Crystal, Space group, System, Theory, Remark, Specific surface energy [J m-2]
PdTe2, Pa-3, "(001) surface plane, 16.9 Å thick film", DFT (r2SCAN), doubtful: it includes the strain energy of another functional's geometry, 0.27
Ag3CuSn2, Immm, "(010) surface, 8.4 Å film", DFT (PBEsol), -, 0.87
MgTa2O6, P42/mnm, "(001) surface, 4.6 Å film", DFT (PBEsol), -, 2.84
wurtzite ZnO, P6_3mc, "(10-10) surface plane, 11.2 Å thick film", PBE+D3(BJ), doubtful: it includes the strain energy of another functional's geometry, 1.20
RuNi, C2/m, "(100) surface, 4.2 Å film", SevenNet-0 (machine-learned potential), -, 2.04
AgInSSe, R3m, "(11-20) surface plane, 7.7 Å thick film", DFT (LDA), doubtful: it includes the strain energy of another functional's geometry, 0.49
Ca4PAsI2, C2/m, "(010) surface plane, 10.9 Å thick film", DFT (PBE), -, 0.67
alpha-quartz BeF2, -, "(0001) surface plane, 7.0 Å thick film", PW91, doubtful: it includes the strain energy of another functional's geometry, 0.83